Computed values

formula  system  functional  remark  Cu 2p3/2 core-level binding energy relative to E_F (calibrated against one experimental peak) [eV]  Cu 2p3/2 relative binding energy (substrate line set to zero) [eV]
Cu(111) (clean surface)  surface Cu atom (bonded to 9 Cu, and to 2 C of the adsorbate; 0.1 Å above the adsorbate-free surface's top heavy atom) beside reacted MgCp2 (split into C5H5Mg (on Cu) and C5H5 (on Cu)), coverage 1.14 per nm²  PBEsol ΔSCF on r2SCAN+rVV10 geometries  its lab check passed, but had no case like this; other products may be lower  932.75  -0.06